With Eliashberg theory (on r2SCAN's linear response, with PBEsol's spin-orbit correction), we obtain for Ti2NbTe6 (P-31m) (spin-orbit: if heavy) a clean-limit coherence length of 141 nm, a relative spread of the superconducting gap over the Fermi surface (r2SCAN, with any SOC correction) of 65 % and an electron–phonon coupling constant times mean square phonon energy (r2SCAN, including any spin–orbit correction) of 109 meV².